formula, space group, measured, method, result
NaLi2P, No. 225, -, "r²SCAN+rVV10, quasi-harmonic to first order", average linear CTE at 300 K (r2SCAN) 31.8 10⁻⁶/K; thermodynamic Gruneisen parameter γ_th at T = 300 K from the r2SCAN meta-GGA 1.61; constant-volume thermal pressure coefficient at 300 K from the r2SCAN functional 3.83 MPa/K
LaPd3Se4, No. 223, -, "r²SCAN, quasi-harmonic to first order", "average linear CTE at 300 K (r2SCAN) 8.4 10⁻⁶/K; mean α_L (r²SCAN, 300–1000 K) 8.8 10⁻⁶/K; thermodynamic Gruneisen parameter γ_th at T = 300 K from the r2SCAN meta-GGA 1.26; constant-volume thermal pressure coefficient at 300 K from the r2SCAN functional 2.28 MPa/K"
AlAsO4, No. 65, -, "r²SCAN, quasi-harmonic to first order", "average linear CTE at 300 K (r2SCAN) 6.0 10⁻⁶/K; mean α_L (r²SCAN, 300–1000 K) 7.9 10⁻⁶/K; thermodynamic Gruneisen parameter γ_th at T = 300 K from the r2SCAN meta-GGA 1.29; constant-volume thermal pressure coefficient at 300 K from the r2SCAN functional 3.85 MPa/K"
BeSeO4, No. 82, -, "r²SCAN+rVV10, quasi-harmonic to first order", "average linear CTE at 300 K (r2SCAN) 11.7 10⁻⁶/K; thermodynamic Gruneisen parameter γ_th at T = 300 K from the r2SCAN meta-GGA 0.53; constant-volume thermal pressure coefficient at 300 K from the r2SCAN functional 1.11 MPa/K; r2SCAN lattice thermal expansion coefficient (1/a)(da/dT) at 300 K 19.1 10⁻⁶/K; axial thermal expansivity along b at T = 300 K from r²SCAN 19.1 10⁻⁶/K; α_c (300 K, r²SCAN) -3.0 10⁻⁶/K"
calcite LuBO3, -, "linear thermal expansion coefficient 13 10⁻⁶/K (calcite, along c)", "r²SCAN, quasi-harmonic to first order", "average linear CTE at 300 K (r2SCAN) 3.5 10⁻⁶/K; mean α_L (r²SCAN, 300–1000 K) 4.6 10⁻⁶/K; thermodynamic Gruneisen parameter γ_th at T = 300 K from the r2SCAN meta-GGA 0.66; constant-volume thermal pressure coefficient at 300 K from the r2SCAN functional 1.58 MPa/K"
Li6BeO4, No. 59, -, "r²SCAN, quasi-harmonic to first order", average linear CTE at 300 K (r2SCAN) 17.1 10⁻⁶/K; thermodynamic Gruneisen parameter γ_th at T = 300 K from the r2SCAN meta-GGA 1.26; constant-volume thermal pressure coefficient at 300 K from the r2SCAN functional 4.22 MPa/K
ScSbO4, No. 109, -, "r²SCAN, quasi-harmonic to first order", "average linear CTE at 300 K (r2SCAN) 3.8 10⁻⁶/K; mean α_L (r²SCAN, 300–1000 K) 5.2 10⁻⁶/K; thermodynamic Gruneisen parameter γ_th at T = 300 K from the r2SCAN meta-GGA 0.81; constant-volume thermal pressure coefficient at 300 K from the r2SCAN functional 2.09 MPa/K"
Y3Th6N8, No. 162, -, "r²SCAN, quasi-harmonic to first order", "average linear CTE at 300 K (r2SCAN) 8.1 10⁻⁶/K; mean α_L (r²SCAN, 300–1000 K) 8.8 10⁻⁶/K; thermodynamic Gruneisen parameter γ_th at T = 300 K from the r2SCAN meta-GGA 1.62; constant-volume thermal pressure coefficient at 300 K from the r2SCAN functional 3.46 MPa/K"
Mg3HfNi8Ga4, No. 187, -, "r²SCAN, quasi-harmonic to first order", "average linear CTE at 300 K (r2SCAN) 13.2 10⁻⁶/K; mean α_L (r²SCAN, 300–1000 K) 13.8 10⁻⁶/K; thermodynamic Gruneisen parameter γ_th at T = 300 K from the r2SCAN meta-GGA 1.49; constant-volume thermal pressure coefficient at 300 K from the r2SCAN functional 4.19 MPa/K"
GeP3, No. 166, -, "r²SCAN+rVV10, quasi-harmonic to first order", "average linear CTE at 300 K (r2SCAN) 11.1 10⁻⁶/K; mean α_L (r²SCAN, 300–1000 K) 11.8 10⁻⁶/K; thermodynamic Gruneisen parameter γ_th at T = 300 K from the r2SCAN meta-GGA 0.79; constant-volume thermal pressure coefficient at 300 K from the r2SCAN functional 1.62 MPa/K"
ordered Hf0.75Zr0.25O2, No. 121, -, "r²SCAN, quasi-harmonic to first order", "average linear CTE at 300 K (r2SCAN) 12.0 10⁻⁶/K; mean α_L (r²SCAN, 300–1000 K) 13.2 10⁻⁶/K; thermodynamic Gruneisen parameter γ_th at T = 300 K from the r2SCAN meta-GGA 2.36; constant-volume thermal pressure coefficient at 300 K from the r2SCAN functional 6.64 MPa/K"
CoMn3N4, No. 12, -, "r²SCAN, quasi-harmonic to first order", "average linear CTE at 300 K (r2SCAN) 10.0 10⁻⁶/K; mean α_L (r²SCAN, 300–1000 K) 11.8 10⁻⁶/K; thermodynamic Gruneisen parameter γ_th at T = 300 K from the r2SCAN meta-GGA 1.81; constant-volume thermal pressure coefficient at 300 K from the r2SCAN functional 6.97 MPa/K"
Mg3IrO6, No. 148, -, "r²SCAN, quasi-harmonic to first order", "average linear CTE at 300 K (r2SCAN) 9.2 10⁻⁶/K; mean α_L (r²SCAN, 300–1000 K) 11.1 10⁻⁶/K; thermodynamic Gruneisen parameter γ_th at T = 300 K from the r2SCAN meta-GGA 1.35; constant-volume thermal pressure coefficient at 300 K from the r2SCAN functional 3.85 MPa/K"